DFT results

r2SCAN gives tetragonal Li2TlFeO4 (space group I-42m) a ΔH_f of -1.56 eV/atom.
r²SCAN+rVV10 predicts that orthorhombic TlAgHgTe2 (space group Pnma) has a ΔH_f of -0.20 eV/atom.
r2SCAN gives trigonal Na2MnF4 (space group P-3) a ΔH_f of -2.90 eV/atom.
r2SCAN gives orthorhombic HfZr2O (space group C2221) a ΔH_f of -1.49 eV/atom.
PBE gives monoclinic TbNiPtGe (space group P21/c) (no spin) a ΔH_f of -0.83 eV/atom.
r2SCAN gives LiMg2Be2B (space group R-3m) a ΔH_f of -0.01 eV/atom.
r2SCAN predicts that MgBe2Al2C3 (space group P-3m1) has a ΔH_f of -0.07 eV/atom.
r2SCAN gives orthorhombic Ti3CuN (space group Cmcm) a ΔH_f of -0.94 eV/atom.
r²SCAN+D4 gives orthorhombic BiIrOS2 (space group Pnma) a ΔH_f of -0.69 eV/atom.
r²SCAN+U predicts that CsMnBr3 (space group P63/mmc) has a ΔH_f of -1.64 eV/atom.
r2SCAN predicts that rhombohedral Ir2Sn3Bi3 (space group R-3) has a ΔH_f of -0.04 eV/atom.
r2SCAN predicts that cubic Ac2ZnTiO6 (space group Fm-3m) has a ΔH_f of -3.25 eV/atom.